Calculated properties

Within rVV10, AgNO₂ (silver(I) nitrite) (space group Imm2) (-1.2% uniaxial deformation along [100]) is found to have a hole eff. mass (directional harmonic avg.) of 1.648 m_e, a strain energy per atom of 0.118 meV/atom and a σ_uniaxial (tensile > 0) of -0.232 GPa.
Within GLLB-SC, GaAlO₃ (space group R3c) (biaxially strained by +0.8% in the (0001) plane) (remark: doubtful) is found to have a hole eff. mass (directional harmonic avg.) of 1.950 m_e.
Within PBEsol, MgLaLuO₄ (space group I4mm) (at p = 9 GPa) is found to have a hole eff. mass (directional harmonic avg.) of 2.421 m_e.
Within GLLB-SC, TeI₂ (tellurium(II) iodide) (space group P4₂/mnm) is found to have a hole eff. mass (directional harmonic avg.) of 0.914 m_e.
NiHfO3 (space group R-3) (on the lattice of NiTiO3) was studied in PBE, where its hole eff. mass (directional harmonic avg.) equals 1.837 m_e and its largest local spin magnetic moment μ_spin equals 1.548 μ_B.
Within mBJ, CsLuTi₂O₆ (space group Amm2) (at p = 3 GPa) is found to have a hole eff. mass (directional harmonic avg.) of 1.721 m_e.
Ga5AlP5As (space group Cm) (at 1.5 GPa) was studied in LDA, where its hole eff. mass (directional harmonic avg.) equals 0.230 m_e.
Within PBEsol, Sc₂GaN₃ (space group P3m1) is found to have a hole eff. mass (directional harmonic avg.) of 3.477 m_e.
Within PBEsol, NaNiVO₄ (space group Cmcm) (remark: doubtful) is found to have a hole eff. mass (directional harmonic avg.) of 2.853 m_e and a largest local spin magnetic moment μ_spin of 1.545 μ_B.
Within r2SCAN, orthorhombic Ca₃Mn₂O₇ (space group Cmc2₁) (-1.5% uniaxial deformation along [001]) (remark: doubtful) is found to have a hole eff. mass (directional harmonic avg.) of 2.570 m_e.
rutile HfO2 (space group P42/mnm) was studied in LDA, where its hole eff. mass (directional harmonic avg.) equals 1.895 m_e.
ordered Hf₀.₅Zr₀.₅O₂ (space group R-3m) (at p = 1.5 GPa) was studied in PBEsol, where its hole eff. mass (directional harmonic avg.) equals 0.703 m_e.
ordered Sc₀.₅Al₀.₅N (space group P3m1) (at p = 15 GPa) was studied in PBEsol, where its hole eff. mass (directional harmonic avg.) equals 0.398 m_e.
Within PBE+D3(BJ), ordered GaTe₀.₂₅Se₀.₂₅S₀.₅ (space group P3m1) is found to have a hole eff. mass (directional harmonic avg.) of 0.254 m_e, a polycrystalline shear modulus in the Voigt-Reuss-Hill approximation of 19.38 GPa, a Hill Young's modulus EH of 48.33 GPa, an elastic tensor component C11 of 91.98 GPa and an elastic tensor component C12 of 23.32 GPa.
ordered Ba₀.₅Ca₀.₅HfO₃ (space group Pm) (+0.75% uniaxial deformation along [010]) was studied in PBEsol (remark: doubtful), where its hole eff. mass (directional harmonic avg.) equals 1.710 m_e.
Within PBEsol, Cd₃SeTe₂ (space group Cm) (+1% axial strain along [001] at fixed cross-section) (remark: doubtful: the differences between the cells may be largely numerical noise or rounding) is found to have a hole eff. mass (directional harmonic avg.) of 0.118 m_e.
SrC₂N₂S₂ (space group C2/c) was studied in PBEsol (remark: doubtful), where its hole eff. mass (directional harmonic avg.) equals 1.530 m_e.
Within rVV10, ordered InSe₀.₇₅S₀.₂₅ (space group P3m1) is found to have a hole eff. mass (directional harmonic avg.) of 0.121 m_e.
GeSi9 (space group Cm) was studied in PBEsol, where its hole eff. mass (directional harmonic avg.) equals 0.207 m_e.
ZrTiO4 (space group P4/mmm) was studied in PBEsol (remark: doubtful), where its hole eff. mass (directional harmonic avg.) equals 0.608 m_e.
Hf3Si3N8 (space group P-6) was studied in r2SCAN, where its hole eff. mass (directional harmonic avg.) equals 3.735 m_e.
ordered Al₀.₁₂₅Ga₀.₈₇₅P₀.₁₂₅As₀.₈₇₅ (space group Cm) was studied in PBE, where its hole eff. mass (directional harmonic avg.) equals 0.093 m_e.
Within r2SCAN, MgY2Te4 (space group P-6m2) (+2% biaxial strain in the (0001) plane, other dimensions held) is found to have a hole eff. mass (directional harmonic avg.) of 0.796 m_e, a strain energy per atom of 7.181 meV/atom and a ⟨σ∥⟩ (tension positive) of 1.366 GPa.
HfTi₂SiO₈ (space group Pmmm) (at p = 7.5 GPa) was studied in PBE, where its hole eff. mass (directional harmonic avg.) equals 2.170 m_e.
Within r2SCAN, YGaAl₂N₄ (space group C2/m) (+1% axial strain along [100] at fixed cross-section) (remark: doubtful) is found to have a hole eff. mass (directional harmonic avg.) of 0.492 m_e.
Within PBEsol, ordered GeS₀.₅Te₀.₅ (space group Cm) (biaxially strained by -2% in the (100) plane) is found to have a hole eff. mass (directional harmonic avg.) of 0.376 m_e, a strain energy per atom of 6.058 meV/atom and a ⟨σ∥⟩ (tension positive) of -2.160 GPa.
Within PBE+D3(BJ), ordered In₀.₁₂₅Ga₀.₈₇₅Se₀.₈₇₅S₀.₁₂₅ (space group P3m1) (under +2.25% shear between [1-100] and [0001]) is found to have a hole eff. mass (directional harmonic avg.) of 0.235 m_e, a strain energy per atom of 0.350 meV/atom and a shearing stress of 0.205 GPa.
ordered Sr₀.₅Ca₀.₅HfO₃ (space group P4/mmm) (at p = 3 GPa) was studied in PBE (remark: doubtful), where its hole eff. mass (directional harmonic avg.) equals 1.288 m_e.
ordered AlSb₀.₂₅As₀.₅P₀.₂₅ (space group P-42m) (in the unit cell of Ga₄SbAs₂P) was studied in PBE, where its hole eff. mass (directional harmonic avg.) equals 0.219 m_e.
β-GaSe (space group P63/mmc) (+2.4% biaxial strain in the (0001) plane, other dimensions held) was studied in PBE+D3(BJ), where its hole eff. mass (directional harmonic avg.) equals 0.146 m_e, its strain energy per atom equals 9.052 meV/atom and its ⟨σ∥⟩ (tension positive) equals 2.518 GPa. When unstrained GaSe (hexagonal, P63/mmc) is measured, the hole mass is 0.8 m_e (in the basal plane).
Ca₅ZnO₆ (space group P-6m2) (biaxially strained by -1.5% in the (0001) plane) was studied in PBE (remark: doubtful), where its hole eff. mass (directional harmonic avg.) equals 4.221 m_e.
PbSnO₃ (lead metastannate) (space group Amm2) was studied in LDA, where its hole eff. mass (directional harmonic avg.) equals 0.954 m_e.